DFT results

Compound	Symmetry	System	Theory	Remark	Result
monoclinic ZrO2(010) between TiN(001) electrodes with 5.5 more O per nm²	-	O atom (bonded to 4 Zr at 2.16 to 2.46 Å; 2.8 Å from the defect's centre; 4.4 Å into the monoclinic ZrO2(010) from the electrode's outer plane) at Cl on O's site (2.1 Å into the monoclinic ZrO2(010) from the electrode's outer plane) in a stack	LAK ΔSCF on r²SCAN geometries	atoms' shifts narrowly missed their lab check; one small model of the interface	O 1s core-level shift (CLS) referenced to the same atom in the defect-free cell -0.29 eV
glassy InGaZnO4	-	O atom (neighbours Ga at 1.92 Å (which has 4 O), Zn at 1.97 Å (4 O), In at 2.13 Å (5 O), Zn at 2.25 Å (5 O); 2.48 Å from the defect) at an O vacancy (charge 0; the missing O was bonded to 3 In and 1 Ga; nearest metals Ga at 1.8 Å, In at 2.0 Å, In at 2.3 Å, In at 2.6 Å and Ga at 3.6 Å)	r²SCAN ΔSCF	not checked against measurements; a learned potential made the glass; it may ionize in a larger cell	EB(O 1s) − ⟨EB(O 1s, defect-free film)⟩ 0.24 eV
clean hexagonal La2O3(0001)	-	surface O atom (bonded to 4 La; 0.8 Å below the adsorbate-free surface's top heavy atom; one of 3 alike) beside the adsorbed product of the step HfCl4 → HfCl3* + Cl*, θ = 0.83 nm⁻²	HSE06 ΔSCF on r²SCAN+rVV10 geometries	its lab check passed, but had no case like this; the substrate's O line converged slowly; the product may have lower forms; a little less sure, as it converged slowly	oxygen 1s core-electron binding energy shift (ΔCEBE) from the same level in the substrate -0.05 eV
p(2×1)-O/Mo(110) (0.5 ML, threefold hollow)	-	O atom (bonded to C, and to 2 Mo of the surface) of intact adsorbed tricarbonyl(1,3-cyclohexadiene)ruthenium, θ = 0.89 nm⁻²	PBEsol ΔSCF on r²SCAN+rVV10 geometries	not checked against measurements; at best metastable, as a reacted form is lower	core-level O 1s binding-energy shift (relative to O bonded to C in gaseous Ru(chd)(CO)3, after adding the adsorbate-free surface's work function) -2.41 eV
amorphous In-Ga oxide (In:Ga = 3:1)	-	O atom (neighbours Ga at 1.98 Å (which has 4 O), In at 2.13 Å (5 O), In at 2.24 Å (6 O), In at 2.25 Å (6 O); 2.62 Å from the defect) at an O vacancy holding two H (charge 0; as two H on metals; the missing O was bonded to 2 In and 2 Ga; nearest metals Ga at 2.1 Å, In at 2.1 Å, Ga at 2.2 Å, In at 2.5 Å and Ga at 3.3 Å)	HSE06 ΔSCF on r²SCAN geometries	not checked against measurements; a learned potential made the glass	EB(O 1s) − ⟨EB(O 1s, defect-free film)⟩ 0.22 eV
uncovered, distorted (100) face of TaN in its cubic phase	-	O atom (bonded to H and O, and to Ta of the surface) of intact adsorbed H2O2, θ = 0.65 nm⁻²	r²SCAN ΔSCF on r²SCAN+rVV10 geometries	not checked against measurements; the thin slab distorts; the surface is metastable, as it has a lower form; the slab is probably too thin, so it may be 0.4 eV off; at best metastable, as a reacted form is lower	ΔEB(O 1s) relative to H2O2(g) (O bound to H and O) after adding Φ of the adsorbate-free surface -3.79 eV; initial-state part of the O 1s shift (relative to O bonded to H and O in gaseous H2O2, after adding the adsorbate-free surface's work function) 1.34 eV; final-state (screening) part of the O 1s shift (relative to O bonded to H and O in gaseous H2O2, after adding the adsorbate-free surface's work function) -5.13 eV
SiO2 film on the Si(001) substrate in model 4	-	O atom (bonded to 1 Si at 1.53 Å; 0.0 Å from the defect's centre; 7.5 Å into the amorphous SiO2 from the interface) at an O dangling bond (backed by one Si) (charge -1; 7.5 Å into the amorphous SiO2 from the interface) in a stack	r²SCAN ΔSCF on HSE06 geometries	atoms' shifts narrowly missed their lab check; one small model of the interface	EB − ⟨EB⟩ for O 1s (average taken inside the amorphous SiO2 without the defect) -5.40 eV
α-quartz SiO2	P3221, trigonal	As–F defect pair (As_Si–F_i), charge 0, atom: O with 1 Si at 1.65 Å and 1 As at 1.73 Å, 1.7 Å from the defect	PBEsol ΔSCF on r²SCAN geometries	such values missed their lab check	O 1s XPS chemical shift relative to the defect-free host 0.10 eV
beta-Ga2O3 (010) (clean surface)	-	O atom (in C5HF6O2; bonded to C, and to Ga of the surface) of reacted hexafluoroacetylacetone (enol) (split into C5HF6O2 (on Ga and O) and H (on O)), θ = 0.73 nm⁻²	HSE06 ΔSCF on r²SCAN+rVV10 geometries	not checked against measurements; the surface is metastable, as it has a lower form; other products may be lower	core-level O 1s binding-energy shift (relative to O bonded to C in gaseous Hhfac) -1.51 eV
amorphous In-Ga-Zn-O (In:Ga:Zn = 1:3:2)	-	O atom (neighbours Ga at 1.82 Å (which has 4 O), Zn at 1.94 Å (4 O), Ga at 1.97 Å (4 O); 2.6 Å from the defect) at interstitial H (charge -1; as H on metal; nearest metals Ga at 1.6 Å, Zn at 1.8 Å, Ga at 3.0 Å, Ga at 3.3 Å and Zn at 3.4 Å)	r²SCAN ΔSCF	not checked against measurements; a learned potential made the glass; usually not the lowest form at this charge; without the cell's charged background, about 0.2 eV higher per unit of positive charge	EB(O 1s) − ⟨EB(O 1s, defect-free film)⟩ -0.17 eV
amorphous Ga-Zn oxide (Ga:Zn = 1:1)	-	O atom (neighbours Ga at 1.89 Å (which has 4 O), Ga at 1.94 Å (5 O), Zn at 1.99 Å (3 O), Zn at 2.18 Å (4 O); 2.5 Å from the defect) at an O vacancy (charge 0; the missing O was bonded to 1 Ga and 3 Zn; nearest metals Zn at 1.5 Å, Ga at 1.7 Å, Zn at 1.8 Å, Zn at 2.5 Å and Ga at 3.3 Å)	r²SCAN ΔSCF	not checked against measurements; a learned potential made the glass	EB(O 1s) − ⟨EB(O 1s, defect-free film)⟩ 0.23 eV
monoclinic HfO2	-	Ca substitutional on Hf (Ca_Hf), charge -2, atom: O with 2 Hf at 1.96 to 2.04 Å and 1 Ca at 2.21 Å, 2.2 Å from the defect	PBEsol ΔSCF on r²SCAN geometries	such values missed their lab check	O 1s binding energy shift with respect to the corresponding site in the pristine bulk -1.00 eV; O 1s core-level binding energy shift relative to the average over O sites in the perfect crystal -1.24 eV